Computed values

Calculations on BaF2 in Fm-3m (CaF2-type, under pure shear stress on (111) along [11-2]) with PBEsol yield a Cauchy shear stress τ under 1.4% shear deformation of 0.36 GPa, a Cauchy shear stress τ under 3.5% shear deformation of 0.90 GPa, a Cauchy shear stress τ under 7% shear deformation of 1.80 GPa, a Cauchy shear stress τ under 10.5% shear deformation of 2.70 GPa, a Cauchy shear stress τ under 14% shear deformation of 3.60 GPa and a Cauchy shear stress τ under 17.5% shear deformation of 4.50 GPa.
With r2SCAN with HSE06 band edges, we obtain for Hf-site Li (LiHf) in ordered Hf0.5Zr0.5O2 in Cmmm (chemical potentials referenced to the elemental phases) (remark: not checked against measurements) a formation energy with the Fermi level at midgap of 6.86 eV and a preferred defect charge q with the electron chemical potential at mid-gap of -3 e.
Calculations on the reaction P=O + HCl → P(Cl)-OH of one molecule with one P=O bond in amorphous Si28B6P4O75 (BPSG, 3 B : 2 P : 14 Si) (at a representative 1.45 Å P=O bond, attack at the P of the PO₄ unit with bonds of 1.45, 1.56, 1.56 and 1.58 Å, double-bond O linked to 1 P) with PBE0-D3(BJ) on r2SCAN+rVV10 geometries (remark: the glass is a bond-switching model) yield a calculated HOMO–LUMO gap at Γ of the initial molecule-free cell of 7.73 eV, a calculated supercell band gap at Γ with the unreacted molecule nearby of 7.74 eV, a calculated E_LUMO − E_HOMO at Γ for the TS cell of 6.56 eV and a calculated HOMO–LUMO gap of the product cell at Γ of 7.10 eV.
Calculations on a kink in the A step (close-packed, with a square microfacet) on the (111) surface of Ir in Fm-3m (unreconstructed, from the vicinal (9 7 13) surface with kinks 6.8 Å apart and terraces 9.1 Å wide, for the Ir atom with 11 neighbours within 3.25 Å) with PBEsol yield an outward relaxation perpendicular to the vicinal surface relative to the bulk-terminated position of 0.07 Å, an average relative bond-length change Δd/d_bulk of -0.2 % and a centre of the occupied d band (εd − EF) of -3.61 eV.
Calculations on an O atom (bonded to 2 In and 2 Zn; 3.82 Å from the defect) at interstitial H (charge +1; as a hydroxyl; nearest metals Zn at 2.5 Å, Zn at 2.5 Å, In at 2.6 Å, Zn at 2.9 Å and Zn at 2.9 Å) in amorphous In-Zn oxide (In:Zn = 1:1) with LAK on r2SCAN geometries (remark: such values missed their lab check; a learned potential made the glass) yield a ¹⁷O quadrupolar coupling constant C_Q of 1.67 MHz.
Calculations on the band of the antisymmetric deformation of CH3 bonded to O (4 modes per cell) at the reacting site after the step O-H* + O-Hf(OMe)3* → (O)2Hf(OMe)2* + MeOH (earlier: Hf(OMe)4 monomer binds at O-H and loses OMe as MeOH) on a-SiO2 with 4.1 surface OH sites per nm² (1.5 nm² supercell) with rev-vdW-DF2 (remark: not checked against measurements; one small patch, and a learned potential made the glass; the product may have lower forms) yield an IR intensity per cell with the field normal to the surface of 9.6 km/mol.
Calculations on Os on Zr's site in monoclinic ZrO2 in P21/c (charge -1, spin 1/2, about C1 symmetry, nucleus: Zr with 7 O at 2.06 to 2.26 Å, 3.19 Å from the atom with the most spin) with HSE06 yield a spin density integrated over the atom's Voronoi cell of 0.000 electrons, a s-orbital spin population in the atom's PAW sphere of 0.002 electrons and a d-projected spin magnetization within the atom's PAW sphere of -0.001 electrons.
Calculations on an O atom (bonded to 1 Ga and 2 Zn; 3.78 Å from the defect) at two interstitial H from a split H2 (charge 0; as one H on metal and a hydroxyl; the metals nearest to either H are Zn at 1.6 Å, Ga at 2.4 Å, Zn at 2.5 Å, Ga at 2.6 Å and Zn at 2.7 Å) in amorphous InGaZnO4 with a low mass density of 5.53 g cm⁻³ with HSE06 on r2SCAN geometries (remark: such values missed their lab check; a learned potential made the glass) yield a ¹⁷O quadrupolar coupling constant C_Q of -3.92 MHz.
Calculations on the bimolecular gas-phase exchange Mo(CH2CHCH2)4 + AlCl3 → Mo(CH2CHCH2)3Cl + Al(CH2CHCH2)Cl2 with collision-limit rate theory on ωB97M-V//ωB97X-D3(BJ) (remark: not checked against measurements; no saddle was found, and the real rate may be far lower; one step's saddle wasn't found in DFT) yield a decadic logarithm of an upper limit on the reaction rate constant in cm³ per molecule per second at 100 °C in the high-pressure limit of -15.7, a decadic logarithm of an upper limit on the reaction rate constant in cm³ per molecule per second at 200 °C in the high-pressure limit of -13.7, a decadic logarithm of an upper limit on the reaction rate constant in cm³ per molecule per second at 300 °C in the high-pressure limit of -12.4 and a decadic logarithm of an upper limit on the reaction rate constant in cm³ per molecule per second at 400 °C in the high-pressure limit of -11.5.
Calculations on NaCl-type CaO with 1 Zn substituted for Ca per 16 formula units (Im3̄m symmetry, stress-free, pseudocubic axes sorted a ≤ b ≤ c) with LDA (remark: not checked against measurements; functionals give different space groups; includes local shifts around the defects) yield an ionic polarization P_ion (nominal charges) of 0.0 μC cm⁻².
With PBEsol, we obtain for the band of the symmetric Ru-C stretch of CH2 bonded to C and two Ru (mixed with the skeletal bend at CH2 bonded to C and two Ru; one mode per cell) at the reacting site after the step ZnEt2 → ZnEt* + Et* on Ru(0001)-(2×2)-O (hcp hollow, 1/4 ML) (1.0 nm² supercell) (remark: such values missed their lab check in r2SCAN+rVV10; the product may have lower forms) a harmonic normal-mode frequency of 413 1/cm.
Calculations on Fe on Ga's site next to Zr on Ga's site in β-Ga2O3 in C2/m (charge +1, spin 5/2, on the Ga site with 6 O at a mean 2.00 Å and the Ga site with 6 O at a mean 2.00 Å, about C1 symmetry, nucleus: O with 3 Ga at 1.87 to 2.09 Å and 1 Fe at 2.05 Å, 2.05 Å from the atom with the most spin) with HSE06 yield a ¹⁷O isotropic hyperfine coupling constant of -10.7 MHz, a ¹⁷O dipolar hyperfine coupling T (A∥ = a_iso + 2T) of -2.91 MHz, a quadrupolar coupling constant χ of oxygen-17 of -2.55 MHz, an EFG asymmetry parameter η of 0.29, a spin density integrated over the atom's Voronoi cell of 0.091 electrons and a s-orbital spin population in the atom's PAW sphere of 0.006 electrons.
Calculations on H at an interstitial site near the interface between (001)-oriented bixbyite In2O3 and an amorphous Al2O3 overlayer (0.4 Å into the amorphous Al2O3 from interface 2, bonded to 1 O at charge +1, bonded to 1 In at charge -1, Fermi level at the VBM of bixbyite In2O3, against H2 molecules) with HISS (remark: one site in one model; not checked against measurements) yield an E^f (q = +1) of -4.08 eV and an E^f (q = -1) of 5.52 eV.
Calculations on a single Co adatom on Cu(111) with Sb in a quarter of its top layer with transition-state theory on PBEsol with r2SCAN+rVV10's prefactor (remark: not checked against measurements; the added element's arrangement is assumed) yield a site-to-site jump frequency per path along the easiest direction at 25 °C of 1.5e+07 s⁻¹, a site-to-site jump frequency per path along the easiest direction at 100 °C of 1.7e+08 s⁻¹, a site-to-site jump frequency per path along the easiest direction at 250 °C of 2.6e+09 s⁻¹ and a site-to-site jump frequency per path along the easiest direction at 400 °C of 1.2e+10 s⁻¹.
With LAK on r2SCAN geometries, we obtain for an In atom (neighbours O at 2.03, 2.08, 2.08 and 2.08 Å; nearest metal Zn at 3.02 Å; 2.51 Å from the defect) at an O vacancy with one H 4.0 Å away (charge 0; as H on metal; the missing O was bonded to 3 In and 1 Ga; the metals nearest to the vacant site are In at 1.8 Å, In at 1.9 Å, In at 2.5 Å, In at 3.3 Å and In at 3.4 Å) in non-crystalline In–Ga–Zn oxide with [In]:[Ga]:[Zn] = 4:1:1 (remark: not checked against measurements; a learned potential made the glass; it may ionize in a larger cell; the isotropic part lacks core polarization; this form is never the stable one in HSE06) an A_iso(¹¹⁵In) of 27.4 MHz, a principal ¹¹⁵In hyperfine coupling constant of least magnitude of 25.2 MHz, a principal ¹¹⁵In hyperfine coupling constant of intermediate magnitude of 27.3 MHz and an A_max(¹¹⁵In) (hyperfine principal value of largest magnitude) of 29.6 MHz.
With r2SCAN+rVV10, we obtain for the etch step (*Ge)(*GeH)2GeH + N2O(g) → (*GeH)2GeH-O-*Ge + N2(g) (N2O inserting O into the Ge-Ge back bond) on Ge(110) with a single hydrogen atom chemisorbed on each first-layer germanium atom (1.36 nm² supercell) (remark: this method missed its lab check on barriers) a ΔE‡ relative to the adsorbed reactants of 2.30 eV, a saddle-point energy relative to the separated-reactant asymptote of 2.16 eV, an Ea,rev (from adsorbed products) of 4.63 eV and an overall barrier height (greatest energy of any state above any preceding one, desorption steps included) of 2.30 eV.
With DD-PBE0 on HSE06 geometries, we obtain for Sc on Y's site in cubic Y2O3 in Ia-3 (charge +1, spin 1/2, on the Y site with 6 O at a mean 2.28 Å, about C1 symmetry, nucleus: O with 4 Y at 2.23 to 2.35 Å, 2.98 Å from the atom with the most spin) a ¹⁷O isotropic hyperfine coupling constant of -2.95 MHz, a ¹⁷O dipolar hyperfine coupling T (A∥ = a_iso + 2T) of -4.53 MHz, a quadrupolar coupling constant χ of oxygen-17 of -0.98 MHz and a spin density integrated over the atom's Voronoi cell of 0.024 electrons.
With harmonic transition-state theory on r2SCAN+rVV10//rev-vdW-DF2, we obtain for Pt(cod)(a) + O(a) → Pt(cyclo[CH2CH2CHCHCH2CHCHCH])(a) + OH(a) on the Pt(111) facet (cod: 1,5-cyclooctadiene) (remark: the same calculation in rev-vdW-DF2 missed its lab check on barriers) a log₁₀(k1/s⁻¹), forward step, per site with θ = 1 for each adsorbed reactant, T = 200 °C of 0.1, a log₁₀(k1/s⁻¹), forward step, per site with θ = 1 for each adsorbed reactant, T = 300 °C of 2.4, a log₁₀(k1/s⁻¹), forward step, per site with θ = 1 for each adsorbed reactant, T = 400 °C of 4.0 and a log10 of the reverse rate constant in s⁻¹ at 300 °C, per site at unit coverages of 4.6.
Calculations on the third transition state in the aqueous cleavage of the Si-O bond of SiF3-OGa(OH)2(H2O) (a cluster model of a silicate of Ga) by OH⁻ (3 further explicit waters, etchant at 1 mol/L, associative path; at this point: H transfer) with ωB97M-V/SMD//B3LYP-D4 yield a Si–O(leaving group) Wiberg bond index of 0.65, an IAO-derived charge of the silicon center of 2.00 e and an intrinsic atomic orbital (IAO) charge of the departing oxygen of -0.92 e.
Calculations on the reaction O-GaCl2* + H2O → O-GaCl(OH)* + HCl (co-reactant's ligand exchange; following O-H* + GaCl3 → O-GaCl2* + HCl; the grafted Ga is bonded to one O and one OH of the surface) on hydroxylated rutile SnO2(110) with 4.7 terminal and 4.7 bridging OH groups per nm² (surface cell area 1.29 nm²) with rev-vdW-DF2//r2SCAN+rVV10 (remark: r2SCAN+rVV10 missed its lab check on barriers; sensitive to the slab's thickness) yield a forward reaction barrier from the adsorbed state of 0.91 eV, a ΔETS with reactants at infinite separation as reference of 0.19 eV, an Ea,rev (from adsorbed products) of 0.06 eV and an overall kinetic barrier for reaction and desorption (largest cumulative climb between any state and a later one) of 1.10 eV.
Calculations on the etch step *TiI2 + *I → TiI3(g) (the Ti is an adatom, and takes I from the terrace) on Ti(0001) with 3.4 I per nm² on its terrace (1.19 nm² cell) with r2SCAN+rVV10 (remark: r2SCAN+rVV10's magnetism here may be an artefact; the open-shell product is less sure) yield a zero-point contribution to ΔE_rxn to the separated products of -0.02 eV.
Calculations on a B–Ga defect pair (BSi–GaSi) in 4H-CSi (4H polytype, charge -1, C1 symmetry, local vibrational mode: the highest of 3, in a phonon gap) with r2SCAN (remark: its lab check passed, but had no case like this) yield a mode frequency (harmonic) of 692 1/cm, a vibrational wavenumber in the harmonic approximation using a cell with 96 sites and a single k point of 695 1/cm, a harmonic vibrational frequency with the defect's ¹¹B replaced by ¹⁰B of 696 1/cm and a harmonic LVM frequency ω with ¹³C instead of ¹²C at one C neighbor 1.76 Å from the defect B atom of 686 1/cm.
With optB88-vdW//rev-vdW-DF2, we obtain for the reaction AlH3(N(CH3)3)* → AlH3* + N(CH3)3* on Al/Co-terminated CoAl(110) precovered with 3.3 CH2CHCH2 per nm² (0.91 nm² surface supercell) (remark: the same calculation in rev-vdW-DF2 missed its lab check on clean surfaces' barriers; only an estimate, as no saddle converged) an activation barrier relative to the adsorbed reactant of 0.44 eV and an apparent activation barrier, referenced to the gas-phase reactant of -2.22 eV.
With r2SCAN, we obtain for an O atom (bonded to 3 In; 2.52 Å from the defect) at an O vacancy holding two H (charge 0; as two H on metals; the missing O was bonded to 3 In; nearest metals In at 2.2 Å, In at 2.3 Å, In at 2.4 Å, In at 3.2 Å and In at 3.2 Å) in non-crystalline In2O3 (remark: such values missed their lab check; a learned potential made the glass) a ¹⁷O quadrupolar coupling constant C_Q of 5.11 MHz and an EFG asymmetry parameter η of 0.38.